DFT results

Within rev-vdW-DF2, AlH2(N(CH3)3) adsorbed on Al/Ir-terminated IrAl(110) (remark: a bond is so stretched that an adsorbate may be little more than its pieces; some starts fell apart, so it may be short-lived) is found to have a net QTAIM charge on the adsorbate of 1.07 e, a work function change upon adsorption at one adsorbate per 1.02 nm² of -1.64 eV and a top harmonic vibrational frequency of the adsorbed species of 3049 cm^-1.

Within optB88-vdW//r2SCAN+rVV10, the reaction [C4H9S]* + MoO2Cl2 → Cl* + [C4H9S]MoO2Cl at a full inhibitor layer of butanethiol (bound by BuSH → C4H9S* + ½ H2; 6.1 per nm²), less one molecule per cell, on bare Cu(111) (1.48 nm² cell) (remark: not checked against measurements) is found to have a reaction energy from the separated reactants to the adsorbed products of -0.82 eV and a reaction energy between isolated reactants and isolated products of 0.56 eV.